{"compound": "Ru2FeSn", "space_group": "Fm-3m", "method": "r2SCAN", "magnetic moment per atom [Bohr magnetons per atom]": 1.08, "experiment": "saturation moment per atom = 0.825 μB (Heusler, 77 K, in a field of 7 kOe)"}
{"compound": "NiPdSi2", "space_group": "Pmc2_1, #26", "method": "PBE", "DOS near EF (about ±0.2 eV) [states/eV per atom]": 0.290}
{"compound": "LiTaO3", "space_group": "P4/mbm", "method": "PBEsol", "frequency of the lowest Γ-point optical mode (negative values denote imaginary frequencies) [1/cm]": -194.6, "average ε∞": 5.463, "n_avg (long-wavelength limit, mean over directions)": 2.337, "signed birefringence (nε − nω)": 0.002, "experiment": "LiTaO3 (R3c): electronic permittivity = 4.73 (single crystal, at 500 nm, in the basal plane, square of index near 500 nm, not long-wavelength limit), refractive index = 2.18, size of the birefringence = 0.002 (stoichiometric composition)"}
{"compound": "RbNaHI", "space_group": "P4mm, #99", "system": "+2% uniaxial strain along [001]", "method": "PBE+D3(BJ)", "elastic strain energy [meV/atom]": 0.868, "uniaxial stress (+ tensile, − compressive) [GPa]": 0.523}
{"compound": "BaFe2ZrO6", "space_group": "P4/mmm, #123", "method": "revTPSS", "remark": "doubtful: it includes the strain energy of another functional's geometry", "formation energy per atom [eV/atom]": -1.99}
{"compound": "SnS2", "space_group": "I-42d, #122", "system": "-4.5% biaxial strain in the (100) plane", "method": "LDA", "unit cell dimension c [Å]": 9.964, "mass density [g/cc]": 4.236, "average distance from each atom to its closest neighbor [Å]": 2.385, "shortest S–neighbor distance in the first coordination shell [Å]": 2.384, "largest S–ligand distance in the first coordination shell [Å]": 2.388, "strain perpendicular to the (100) plane [%]": 4.963, "experiment": "unstrained SnS2 (hexagonal, P-3m1): density = 4.5 g/cm³"}
{"compound": "MoFeCo2P2", "space_group": "P-62m, #189", "system": "+1% uniaxial strain along [0001]", "method": "PBE", "average volume per atom [A^3/atom]": 11.6}
{"compound": "SrPbTi2O6", "space_group": "P4/mmm, #123", "system": "+2% biaxial strain in the (001) plane, other dimensions held", "method": "r2SCAN", "remark": "doubtful", "hole effective mass (harmonic mean over directions) [m₀]": 1.666}
{"compound": "LuY2Ni3Sb3", "space_group": "P3m1, #156", "system": "+1% uniaxial strain along [11-20]", "method": "PBE", "remark": "doubtful: the gap is so narrow that the bands may be inverted", "electron effective mass m* [m₀]": 0.78}
{"compound": "HgGaO2", "space_group": "Cmmm, #65", "method": "WC", "remark": "doubtful: the gap is so narrow that the bands may be inverted", "electron effective mass m* [m₀]": 0.33}
{"compound": "AlPO4", "space_group": "P21", "system": "-1.5% biaxial strain in the (010) plane", "method": "PBE", "elastic strain energy [meV/atom]": 1.412, "average of the two in-plane principal stresses (tension taken as positive) [GPa]": -0.809}
{"compound": "TiW2NbC4", "space_group": "Pmm2, #25", "system": "at 15 GPa", "method": "PBEsol", "average volume per atom [A^3/atom]": 10.1}